Calculations on the (110) surface of Zn5Ag4Hf (No. 123) (6.5 Å thick) with r2SCAN yield a surface formation energy of 1.2 J/m^2.

Calculations on the (11-20) surface of MoV2CrN4 (No. 156) (6.8 Å thick) with HSE06 (remark: doubtful: it includes the strain energy of another functional's geometry) yield a surface formation energy of 2.9 J/m^2.

Calculations on the (100) surface of Cd4HgO5 (C2/m) (19.3 Å film) with optPBE-vdW (remark: doubtful: it includes the strain energy of another functional's geometry) yield a surface formation energy of 1.5 J/m^2.

With PBEsol, we obtain for the (100) surface of ferric arsenate (No. 31) (11.6 Å thick) (remark: not the ground state) a surface formation energy of 0.6 J/m^2.

With r2SCAN, we obtain for the (100) surface of CoCuLuP2 (No. 119) (3.8 Å thick) a surface formation energy of 1.2 J/m^2.

With r2SCAN, we obtain for the (100) surface of AgPt8 (No. 139) (5.0 Å thick) a surface formation energy of 2.2 J/m^2.

With PBEsol, we obtain for the (11-20) surface of AlSr (No. 166) (4.5 Å thick) a surface formation energy of 0.7 J/m^2.

With PET-OMat-S (machine-learned potential), we obtain for the (101) surface of RuCaB (No. 129) (10.6 Å thick) a surface formation energy of 1.1 J/m^2.

Calculations on the (010) surface of Bi3AsSe3 (No. 11) (10.5 Å thick) with HSE06 yield a surface formation energy of 0.4 J/m^2.

Calculations on the (11-20) surface of RbMgSbBr6 (P312) (14.1 Å film) with HSEsol (remark: doubtful: it includes the strain energy of another functional's geometry) yield a surface formation energy of 0.1 J/m^2.

With PBEsol, we obtain for the (0001) surface of CuCo2Sc4 (No. 166) (21.1 Å thick) a surface formation energy of 1.1 J/m^2.

Calculations on the (110) surface of GaAl2P3 (Cmc21) (7.6 Å film) with LDA (remark: doubtful: it includes the strain energy of another functional's geometry) yield a surface formation energy of 1.0 J/m^2.

Calculations on the (100) surface of Al2AuTi3 (No. 65) (7.8 Å thick) with r2SCAN yield a surface formation energy of 1.8 J/m^2.

With PBEsol, we obtain for the (101) surface of Ru4NbHf5 (No. 123) (12.6 Å thick) a surface formation energy of 2.9 J/m^2.

Calculations on the (11-20) surface of NbHf2TiC4 (No. 160) (6.4 Å thick) with HSEsol (remark: doubtful: it includes the strain energy of another functional's geometry) yield a surface formation energy of 3.8 J/m^2.

With LDA, we obtain for the (100) surface of SnKH (No. 40) (9.3 Å thick) (remark: doubtful: it includes the strain energy of another functional's geometry) a surface formation energy of 0.5 J/m^2.

With SevenNet-l3i5 (machine-learned potential), we obtain for the (001) surface of holmium dodecaboride (No. 225) (7.4 Å thick) a surface formation energy of 3.1 J/m^2.

Calculations on the (001) surface of AlGaIrCa (No. 12) (21.3 Å thick) with HSE06 (remark: doubtful: it includes the strain energy of another functional's geometry) yield a surface formation energy of 1.1 J/m^2.

Calculations on the (11-20) surface of Ag5Cu3 (R3m) (5.6 Å film) with r2SCAN yield a surface formation energy of 1.2 J/m^2.

With LDA, we obtain for the (11-20) surface of B4P3As (No. 156) (4.8 Å thick) (remark: doubtful: it includes the strain energy of another functional's geometry) a surface formation energy of 2.0 J/m^2.

With HSE06, we obtain for the (11-20) surface of CuMgAs (No. 156) (4.1 Å thick) (remark: doubtful: it includes the strain energy of another functional's geometry) a surface formation energy of 0.7 J/m^2.

Calculations on the (110) surface of SnGa8 (No. 139) (18.4 Å thick) with PBEsol yield a surface formation energy of 0.7 J/m^2.

With optB88-vdW, we obtain for the (11-20) surface of CdPb2Te3 (No. 164) (11.1 Å thick) (remark: doubtful: it includes the strain energy of another functional's geometry) a surface formation energy of 0.5 J/m^2.

With LDA, we obtain for the (110) surface of ReMoS2Te2 (No. 44) (15.0 Å thick) (remark: doubtful: it includes the strain energy of another functional's geometry) a surface formation energy of 0.7 J/m^2.

Calculations on the (110) surface of TaSe4 (No. 124) (12.5 Å thick) with r2SCAN yield a surface formation energy of 0.1 J/m^2.

Calculations on the (11-20) surface of LiYPo2 (R-3m) (13.1 Å film) with r2SCAN+SOC (remark: doubtful: it includes the strain energy of another functional's geometry) yield a surface formation energy of 0.5 J/m^2.

With PBEsol, we obtain for the (110) surface of NbAu2Ag (P4/mmm) (4.1 Å film) a surface formation energy of 1.6 J/m^2.

Calculations on the (001) surface of AuPdBa4 (No. 15) (12.7 Å thick) with optB88-vdW (remark: doubtful: it includes the strain energy of another functional's geometry) yield a surface formation energy of 0.5 J/m^2.

With MS0, we obtain for the (100) surface of Ga2CuAsTe2 (No. 119) (10.4 Å thick) (remark: doubtful: it includes the strain energy of another functional's geometry) a surface formation energy of 0.5 J/m^2.

Calculations on the (101) surface of Ir2BaB2 (No. 139) (11.1 Å thick) with r2SCAN yield a surface formation energy of 1.5 J/m^2.

Calculations on the (100) surface of LiBa2AlS4 (P21/m) (13.7 Å film) with HSE06 yield a surface formation energy of 0.6 J/m^2.

With HSE06, we obtain for the (100) surface of Pd4PtTa2 (No. 12) (8.9 Å thick) (remark: doubtful: it includes the strain energy of another functional's geometry) a surface formation energy of 2.2 J/m^2.